Calculated properties

| Compound | Functional | Remark | Electronic permittivity of the film along the normal |
|---|---|---|---|
| Fm-3m HfO2(110), distorted by relaxation, on Fm-3m Ag(110) | r2SCAN+rVV10 | this method missed its lab check | 4.68 |
| cubic ZrO2 (110) (distorted by relaxation)/RuO2 (100) | r2SCAN+rVV10 | this method missed its lab check | 5.25 |
| R-3c Ga2O3(0001) on P63/mmc Ti(0001), which rearranged | r2SCAN+rVV10 | carriers leaked into the film; this method missed its lab check | 3.96 |
| cubic ZrO2 (111)/1L-SnS2 | r2SCAN+rVV10 | this method missed its lab check | 5.34 |
| BeO (10-10)/Al (100) | r2SCAN+rVV10 | this method missed its lab check | 2.95 |
| P21/c La2SiO5(100) on Fm-3m Ni(110) | r2SCAN+rVV10 | this method missed its lab check | 3.68 |
| BaZrO3 (110)/NiSi2 (110) | r2SCAN+rVV10 | this method missed its lab check | 4.51 |
| YScO3 (100)/Mo (110) | r2SCAN+rVV10 | this method missed its lab check | 4.43 |
| cubic LaAlO3 (110) (distorted by relaxation)/Pt (110) | r2SCAN+rVV10 | this method missed its lab check | 4.47 |
| P21/c La2Si2O7(011), distorted by relaxation, on Fm-3m Pd(110) | r2SCAN+rVV10 | this method missed its lab check | 3.26 |
| LaLuO3 (100)/WC (10-10) | r2SCAN+rVV10 | this method missed its lab check | 4.44 |
| BaZrO3 (100) (distorted by relaxation)/Ir (100) | r2SCAN+rVV10 | carriers leaked into the film; this method missed its lab check | 4.53 |